Computed values

Calculations on TaAsO5 in P4/nmm with SevenNet-0 (machine-learned potential) yield a ΔH_f of -2.04 eV/atom.
With vdW-DF-C09, we obtain for Ba₂MgIn₃ in Cm (remark: doubtful: it includes the strain energy of another functional's geometry) a ΔH_f of -0.51 eV/atom.